Calculated properties

formula  symmetry  case  functional  remark  result
Mg3SSe2  P3m1  ε = -1.5% along [11-20], all other strain components zero  SevenNet-l3i5 (machine-learned potential)  -  energy relative to the unstrained cell 1.373 meV/atom; uniaxial stress, positive in tension -1.143 GPa
H2SeO4  P212121  [010] axis strained uniaxially by +1%  MACE-MPA-0+D3(BJ) (machine-learned potential)  -  energy relative to the unstrained cell 0.141 meV/atom; uniaxial stress, positive in tension 0.375 GPa
ReBaO3  P63mc  (0001) biaxial strain, ε = +1%  PET-OMAD-S (machine-learned potential)  -  energy relative to the unstrained cell 1.165 meV/atom; mean in-plane stress, positive in tension 1.210 GPa
Mn3Fe13  P4/mmm  (001) biaxial strain, ε = +0.75%  MACE-MPA-0 (machine-learned potential)  -  energy relative to the unstrained cell 0.745 meV/atom; mean in-plane stress, positive in tension 1.377 GPa
Cu2SiO4  I41/amd  (001) biaxial strain, ε = +2.4%  DFT (PBE)  doubtful  energy relative to the unstrained cell 9.837 meV/atom
GaIn3As4  R3m  (0001) biaxial strain, ε = -0.8%  DFT (PBEsol)  -  energy relative to the unstrained cell 1.303 meV/atom; mean in-plane stress, positive in tension -0.981 GPa
AlInPAs  R3m  +2.25% shear deformation between [1-100] and [0001]  DFT (PBE)  -  energy relative to the unstrained cell 1.170 meV/atom; shear stress 0.666 GPa
WMoO6  P4mm  [110] axis strained uniaxially by -3.6%  PET-OMat-S (machine-learned potential)  -  energy relative to the unstrained cell 27.51 meV/atom; uniaxial stress, positive in tension -16.72 GPa
In2Ni3Sb2  C2/m  (001) biaxial strain, ε = +3%  PET-OMat-S (machine-learned potential)  -  energy relative to the unstrained cell 13.45 meV/atom; mean in-plane stress, positive in tension 3.748 GPa
Al3Ga3As5Sb  P3m1  (0001) biaxial strain, ε = +1%  PET-OMat-S (machine-learned potential)  -  energy relative to the unstrained cell 2.183 meV/atom; mean in-plane stress, positive in tension 1.373 GPa
AlGa2P3  P3m1  (0001) biaxial strain, ε = +1%  DFT (PBE)  -  energy relative to the unstrained cell 2.501 meV/atom; mean in-plane stress, positive in tension 1.701 GPa
Si2GeSn  R3m  (10-10) biaxial strain, ε = +1.5%  PET-MAD-S 1.6 (machine-learned potential)  -  energy relative to the unstrained cell 4.999 meV/atom; mean in-plane stress, positive in tension 2.078 GPa
MoP  P-6m2  -1.5% biaxial strain in the (0001) plane  CHGNet 0.3.0 (machine-learned potential)  -  energy relative to the unstrained cell 3.185 meV/atom; mean in-plane stress, positive in tension -2.356 GPa
Bi2Se3  Pnma  under biaxial strain of -2.4% in the (010) plane, other dimensions fixed  PBE+D3(BJ)  -  energy relative to the unstrained cell 9.143 meV/atom; mean in-plane stress, positive in tension -2.424 GPa
monoclinic ZrO2  P21/c  (001) biaxial strain, ε = +0.75%  rigid-ion Morse (force field)  -  energy relative to the unstrained cell 2.209 meV/atom; mean in-plane stress, positive in tension 3.992 GPa
alpha-Co  P63/mmc  (0001) biaxial strain, ε = +2.4%  SevenNet-0 (machine-learned potential)  -  energy relative to the unstrained cell 9.579 meV/atom; mean in-plane stress, positive in tension 6.075 GPa